- Ga8AsSb7 [P2], neutral Sb vacancy (site 1 of 3), 32-atom cell: PBEsol computed HOMO-LUMO gap 0.000 eV
- CdF2 [P42/mnm], (110) surface, 18.1 Å film: WC computed E_gap 2.33 eV; vs experimental value: bulk CdF2 (Fm-3m): band gap = 8.0 eV (approximate value)
- Sc₂BiSbO₈ [Cmmm, orthorhombic]: PBEsol frequency of the lowest Γ-point optical mode (negative values denote imaginary frequencies) 105.8 cm-1
- Mg₂AgF₅ [Cmcm, orthorhombic], oxygen incorporated on the fluorine sublattice (site 3 of 3), on 1 of 30 sublattice sites: LDA cell spin magnetic moment 1 Bohr magnetons, maximum site-projected spin moment 0.360 Bohr magnetons